DFT results

1. tetragonal (P42/nmc) HfO2 with Ce on 12.5% of the cation sites, the dopants occupying adjacent cation planes in turn, normal to the b axis of the polar phase, Hf28Ce4O64 periodic cell, no epitaxial constraint, relaxed lattice: DFT-r2SCAN (remark: not checked against measurements; the tetragonal cell is distorted, and is tetragonal only on average; the atoms moved further after the cell was relaxed, which leaves some stress) mean optical permittivity 5.01
2. Ba-doped tetragonal (P42/nmc) HfO2 with Ba on 3.12% of cation sites and compensating vacancies on 1.56% of O sites, -1% biaxial strain relative to the polar phase's (001) plane, lowest-energy orientation for this phase, one Hf31BaO63 SQS cell: DFT (LDA) (remark: not checked against measurements; the tetragonal cell is distorted, and is tetragonal only on average) mean optical permittivity 5.17
3. tetragonal (P42/nmc) ZrO2 co-doped with 6.25 at.% La and 6.25 at.% Ta (cation basis), 0% biaxial strain relative to the polar phase's (001) plane, lowest-energy orientation for this phase, one Zr28La2Ta2O64 SQS cell: DFT-PBEsol (remark: not checked against measurements) mean optical permittivity 5.53
4. monoclinic (P21/c) HfO2 with N on 1.56% of the anion sites and F on 1.56% of the anion sites, Hf32O62NF periodic cell, no epitaxial constraint, relaxed lattice: DFT-HSE06 (remark: not checked against measurements) mean optical permittivity 4.28
5. P21/c monoclinic HfO2 with cation-site La (3.12%) and anion-site F (1.56%), 0 GPa, Hf31LaO63F quasirandom supercell, single configuration: DFT-HSE06 (remark: not checked against measurements) mean optical permittivity 4.24
6. Y-doped tetragonal (P42/nmc) Hf0.5Zr0.5O2 with Y on 6.25% of cation sites and compensating vacancies on 1.56% of O sites, -2% biaxial strain relative to the polar phase's (111) plane, lowest-energy orientation for this phase, one Hf15Zr15Y2O63 SQS cell: r2SCAN+rVV10 (remark: not checked against measurements; the tetragonal cell is distorted, and is tetragonal only on average) mean optical permittivity 4.83
7. P21/c monoclinic ZrO2 with cation-site Sc (3.12%) and anion-site Cl (1.56%), 0 GPa, Zr31ScO63Cl quasirandom supercell, single configuration: DFT-HSE06 (remark: not checked against measurements) mean optical permittivity 4.55
8. Ni-doped tetragonal (P42/nmc) HfO2 with Ni on 3.12% of cation sites and compensating vacancies on 1.56% of O sites, 0 GPa, Hf31NiO63 quasirandom supercell, single configuration: DFT (LDA) (remark: not checked against measurements; the tetragonal cell is distorted, and is tetragonal only on average; the cell is held, and may deform if free) mean optical permittivity 5.23
9. ZrO2 with the tetragonal P42/nmc structure, in-plane cell vectors of the polar phase's (111) plane scaled by -2% biaxial strain, own orientation of lowest energy: DFT-r2SCAN (remark: not checked against measurements) mean optical permittivity 5.04
10. Y,Gd-codoped t-HfO2 (P42/nmc) with 3.12% Y and 3.12% Gd on the cation sublattice and 1.56% of O sites vacant for charge compensation, 0 GPa, Hf30YGdO63 quasirandom supercell, single configuration: DFT-r2SCAN (remark: not checked against measurements; the tetragonal cell is distorted, and is tetragonal only on average) mean optical permittivity 4.66
11. Mg-doped tetragonal (P42/nmc) ZrO2 with Mg on 3.12% of cation sites and compensating vacancies on 1.56% of O sites, 0% biaxial strain relative to the polar phase's (111) plane, lowest-energy orientation for this phase, one Zr31MgO63 SQS cell: DFT (LDA) (remark: not checked against measurements) mean optical permittivity 5.50
12. P21/c monoclinic ZrO2 with cation-site Ta (12.5%) and anion-site N (6.25%), 0 GPa, Zr28Ta4O60N4 quasirandom supercell, single configuration: DFT-r2SCAN (remark: not checked against measurements) mean optical permittivity 5.18
13. tetragonal (P42/nmc) ZrO2 with Gd on 12.5% of the cation sites, Si on 6.25% of the cation sites and compensating vacancies on 3.12% of the O sites, stress-free, one quasi-random Zr26Gd4Si2O62 cell: DFT-PBEsol (remark: not checked against measurements; the tetragonal cell is distorted, and is tetragonal only on average) mean optical permittivity 5.28
14. polar orthorhombic (Pca21) ZrO2 with Ce on 6.25% of the cation sites, with the dopants filling adjacent cation planes in turn, normal to the polar phase's c axis, stress-free, Zr30Ce2O64 cell: DFT-HSE06 (remark: not checked against measurements) mean optical permittivity 4.74
15. Hf0.5Zr0.5O2 (Pca2₁) doped with Ge at 3.12% of the cation sublattice, 0 GPa, Zr16Hf15GeO64 quasirandom supercell, single configuration: r2SCAN+rVV10 (remark: not checked against measurements) mean optical permittivity 4.88
16. tetragonal (P42/nmc) Hf0.5Zr0.5O2 co-doped with 12.5 at.% Y and 6.25 at.% W (cation basis), 0 GPa, Hf13Zr13Y4W2O64 quasirandom supercell, single configuration: r2SCAN+rVV10 (remark: not checked against measurements; the tetragonal cell is distorted, and is tetragonal only on average) mean optical permittivity 4.87